DFT results

According to r2SCAN+rVV10, an isolated slab with 6 metal-atom layers built from bulk ferroelectric Pca21 ZrO2 in the (100) orientation (polar axis c, 1×2 cell, bare, doped with 1 Si for Zr per 51 Å² cell, dopants in the second cation layer) (remark: not checked against measurements; includes the doped film's leaving its phase) has a mean CN_eff(Si) of 4.0, an average Si bond length of 1.670 Å, an average Bader effective charge of Si of 3.20 e and an average change in bond vectors far from the dopants of 0.30 Å.